At the r²SCAN on HSE06 geometries level, a Be atom occupying a Ga lattice site next to a Mn atom occupying a Ga lattice site in GaN (charge -1, spin 2, about Cs symmetry, nucleus: Ga with 4 N at 1.93 to 1.97 Å, 3.13 Å from the atom with the most spin, mean of 2 alike) shows a ⁶⁹Ga quadrupolar coupling constant C_Q of -9.47 MHz and an atomic spin population (Voronoi partitioning) of 0.014 electrons.